First-principles data

Compound & Space group & System & Theory & Result \\
\hline
AlB3N4 & P-43m & -0.5% uniaxial strain along [110] & DFT (r2SCAN) & density 3.441 g/cm³; mean distance to the nearest neighbour 1.635 Å; shortest distance from Al to its first shell of neighbours 1.772 Å; longest distance from Al to its first shell of neighbours 1.774 Å; mean transverse strain 0.088 % \\
monoclinic Ba2SrCu6Al3 & C2/m & - & DFT (r2SCAN) & formation energy -0.23 eV per atom \\
tetragonal TaNbCo6Al4 & I4/mmm & under biaxial strain of -2.25% in the (001) plane & HSEsol & density of states within about 0.4 eV of the Fermi level 0.300 states/eV per atom; energy relative to the unstrained cell 17.46 meV/atom; mean in-plane stress, positive in tension -10.95 GPa \\
tetragonal Sc2PdCu & P4/mmm & - & DFT (PBEsol) & formation energy -0.59 eV per atom \\